Computed values

Formula  System  Method  Remark  Segregation energy from its most stable form, off the lattice sites beside an empty Si site, in bulk NiSi2 (negative if bound) [eV]
C substituting for Si at the coincidence interface of Si-terminated NiSi2(111) with Ti-terminated TiN(111)  substituting for Si 0.4 Å from the interface plane, one solute atom per 0.88 nm², matched at 7:12 surface cells, rotated by 10.9°, TiN strained by -2.8% and -2.8%  DFT-r2SCAN  not checked against measurements; an idealized interface, with no sites tried inside the TiN  -1.14